{"compound": "Zr6NiBi2", "space_group": "P-62m, no. 189", "method": "r²SCAN", "ΔE_f [eV/atom]": -0.44}
{"compound": "MgSc2S3", "space_group": "Immm, no. 71", "method": "r²SCAN", "bulk modulus K [GPa]": 96}
{"compound": "BaAu2GeSe4", "space_group": "C2221, no. 20", "method": "r2SCAN+rVV10", "remark": "without LO-TO splitting", "highest-frequency Γ mode without LO–TO splitting [cm^-1]": 274}
{"compound": "TiNbB2", "space_group": "Amm2, no. 38", "method": "linear response in PBEsol", "electron-phonon coupling parameter λ_el-ph": 0.29}
{"compound": "Cu2InAlS4", "space_group": "I-4, no. 82", "system": "(101)-oriented surface", "method": "r²SCAN", "surface energy γ [J m-2]": 0.54}
{"compound": "Fe7Ni5", "space_group": "P4/mmm", "method": "Meep, on r2SCAN", "polarization extinction ratio (PER) of the wire grid at 365 nm [dB]": 30.3, "WGP transmittance at 365 nm [%]": 68}
{"compound": "MgInBr3", "space_group": "Pnma, no. 62", "method": "HSE06+D3", "theoretical minimum vertical gap between the valence and conduction bands [eV]": 2.81, "volumetric mass density [g/cc]": 4.61, "decomposition energy (negative if stable) [meV atom⁻¹]": 0}
{"compound": "SrZr5O11", "space_group": "Cmcm", "method": "r²SCAN", "volumetric mass density [g/cc]": 4.76, "decomposition energy (negative if stable) [meV atom⁻¹]": 66, "atomization energy per atom [eV/atom]": 7.25}